formula; symmetry; case; method; remark; result; observed
NaCl-type SnSe; -; -; GGA-PBE; -; "lattice constant a 6.057 Å; density 5.907 g/cm³; mean nearest-neighbor separation 3.029 Å; minimum distance from Sn to its nearest neighbors 3.029 Å; longest center-to-vertex distance in the Sn coordination polyhedron 3.029 Å"; "a = 6.02 Å (halite, 298 K); SnSe (Pnma): density 6.18 g/cm³ (theoretical (fully dense) density)"
trigonal Ga₂AlSb₃; P3m1, #156; +2% (101̄0) biaxial strain; GGA-PBEsol; -; calculated electronic band gap 0.0 eV; -
calcite-type FeBO₃; R3̄c, #167; -; PBE+U; -; total magnetic moment per atom 0.0 Bohr magnetons per atom; -
orthorhombic Fe₂IrPt₃Ni₂; Pmmm, #47; -; TPSS; -; "DOS near EF (about ±0.2 eV) 0.737 states/eV per atom; spin polarization near the Fermi level -23.69 %; maximum local spin moment 3.118 μB"; -
tetragonal Ba₂ZrTiO₆; P4/mmm, #123; -; GGA-PBEsol; -; "density 6.168 g/cm³; mean nearest-neighbor separation 2.175 Å; lattice constant a 4.106 Å; c-axis length 8.141 Å; mean bond length between the Ba site and its 12 nearest neighbours 2.895 Å"; -
cubic BiCl₃; Pm3̄m, #221; +2% (001) biaxial strain; HSEsol; -; calculated electronic band gap 1.6 eV; -
zinc blende SnGe; -; -; GGA-PBE; -; atomic volume 30 Å³/atom; -
rhombohedral InGaAsSb; R3m, #160; +1% (101̄0) biaxial strain; GGA-PBEsol; -; atomic volume 29 Å³/atom; -
monoclinic PtPdSe₄; P2₁/c, #14; -0.5% (001) biaxial strain; rev-vdW-DF2; -; "strain energy 0.445 meV per atom; average in-plane stress (σxx + σyy)/2 (tensile > 0) -0.592 GPa"; -
BiGaN2; R-3m; -; GGA-PBEsol; -; atomic volume 13 Å³/atom; -
SiGe; R-3m; -; LDA; -; ΔEf 0.0 eV per atom; -
orthorhombic PbGeZrTiO₆; Pmm2, #25; -; GGA-PBE; doubtful: it includes the strain energy of another functional's geometry; ΔEf -2.3 eV per atom; -
hexagonal Mg₂In₂O₅; P6₃/mmc, #194; -; PBE0@PBE; -; calculated electronic band gap 3.6 eV; -
hexagonal Bi₂GaInS₆; P6̄m2, #187; -; HSE06@PBE; -; calculated minimum direct energy gap 1.526 eV; -
monoclinic Ba₃CoTa₂O₉; C2/m, #12; -; PBE+U; -; maximum local spin moment 2.750 μB; -
tetragonal Ca₂CuBiO₄; P4/mmm, #123; -; GGA-PBE; without LO-TO splitting; highest phonon wavenumber at q = 0 (without LO–TO splitting) 512 cm^-1; -
cubic InBSeF₄; F4̄3m, #216; -; SevenNet-l3i5 (machine-learned potential); -; lowest q = 0 optical phonon frequency ν_opt (minus sign if imaginary) -81.55 cm^-1; -
tetragonal Ag₆InSn; P4/mmm, #123; -; MACE-MPA-0 (machine-learned potential); -; incompressibility 67 GPa; -
PtFeCoNi; Pmm2; -; GGA-PBEsol; -; "DOS near EF (about ±0.2 eV) 1.024 states/eV per atom; Fermi-surface average of vF 2.756 10⁵ m/s; spin polarization near the Fermi level -59.90 %; maximum local spin moment 2.743 μB; directionally averaged bare plasma frequency 5.617 eV; direction-averaged resistivity scaling figure of merit (ρ0λ) 7.208 10⁻¹⁶ Ω m²"; -
fluorite-type Al₂Pt; -; -; PET-OMat-S (machine-learned potential); -; incompressibility 132 GPa; -
orthorhombic TiSiO₄; Cmmm, #65; -; HSE; -; calculated minimum direct energy gap 2.643 eV; -
monoclinic TiTaSi₄; P2₁/m, #11; -1% (001) biaxial strain; LDA; -; atomic volume 14 Å³/atom; -
orthorhombic EuPdTl; Pnma, #62; -; PBE+U; -; total magnetic moment per atom 2.4 Bohr magnetons per atom; -
trigonal InGa₅P₅As; P3m1, #156; -; HSE06@PBE; -; calculated electronic band gap 1.5 eV; -